BaCaZn2Sn2 (P-3m1), (11-20) surface, 9.3 Å film by optPBE-vdW -> work function 3.40 eV
hexagonal CaCu3Mg3 (P6_3/m, no. 176), (0001)-oriented surface, thickness t = 4.2 Å by SG4 -> work function 2.78 eV
orthorhombic In2NiY (Cmcm, no. 63), (0 0 1)-oriented surface, thickness t = 14.5 Å by DFT (PBEsol) -> work function 4.11 eV
B2 AgCd, (1 1 0)-oriented surface, thickness t = 11.7 Å by DFT (LDA) (remark: doubtful: the cells may differ in a second way, such as a distortion that only some of them made, so their differences needn't come from the stated change) -> work function 4.81 eV
tetragonal AgHfZr (I4mm, no. 107), (1 1 0)-oriented surface, thickness t = 11.3 Å by DFT (r2SCAN) -> work function 3.75 eV
BiBrMnSe2, film, in (001) orientation,, ≈13 Å thick, Bi → In substitution at the outermost Bi sites by DFT (LDA) -> work function 4.94 eV
AgF5K, film, in (100) orientation,, about 13 Å thick, orientation given in the ordered crystal's axes, with bromine in place of the outermost fluorine by DFT (LDA) -> work function 7.44 eV
tetragonal Si2TaZr2 (P4/mbm, no. 127), (1 0 0)-oriented surface, thickness t = 10.2 Å by r2SCAN+SOC -> work function 3.71 eV
monoclinic Al7Ga2W2 (C2/m, no. 12), (0 1 0)-oriented surface, thickness t = 4.1 Å by hybrid DFT (HSE06) -> work function 3.87 eV
cubic HgTl (Pm-3m, no. 221), (1 1 0)-oriented surface, thickness t = 13.3 Å by optB86b-vdW (remark: doubtful) -> work function 3.81 eV
Fe5Si (Cmmm), (010) surface, 5.9 Å film by HSEsol (remark: doubtful) -> work function 5.02 eV
Cu5Al (P-62m), (10-10) surface, 15.3 Å film by DFT (r2SCAN) -> work function 4.38 eV